crystal & space group & theory & density [g/cm³] & energy above competing phases [meV/atom] \\
\hline
Fe₃Cr₇O₁₆ & No. 1 & r²SCAN+U & 5.07 & 27 \\